Computed values

formula	space group	case	functional	calculated lowest direct bandgap [eV]
Al3 As2 Ga1 P1 Sb1	Amm2	biaxially strained by +3.6% in the (001) plane	r²SCAN+D4	0.870